Simulation summary

## bare Cu(111) versus amorphous SiO2 with 4.1 OH per nm², initial uptake of (cyclopentadienyl)tris(dimethylamido)hafnium after the inhibitor aniline (100 Pa; a layer with a one-molecule gap in each cell wherever it stays), precursor at 10 Pa
transition-state theory on r2SCAN+rVV10 (no better than guessing on published processes) results
remark: this method missed its lab check on sticking probabilities; first steps on ideal surfaces, not a film's selectivity; one patch of a glass that a learned potential made; the slab has a lower form; this approach missed its lab check on selectivity; uptake on Cu(111) is rough
log10 of the uptake rate on Cu(111) over that on SiO2 (150 °C): -25.7
log10 of the uptake rate on Cu(111) over that on SiO2 (250 °C): -22.1
log10 of the uptake rate on Cu(111) over that on SiO2 (350 °C): -0.8